Simulation summary

BaWN3 in #1, S at the N position (site 5 of 6), 1-in-18 replacement
functional: vdW-DF3-opt1
remark: doubtful: it includes the strain energy of another functional's geometry
ΔE_sub: 0.34 eV

In3Ga5P5As3 in #25, neutral P vacancy (site 1 of 5), 32 atoms/cell
functional: r²SCAN
mean radial displacement of the defect's first coordination shell (positive outward): -0.212 Å
largest displacement of a host atom: 0.427 Å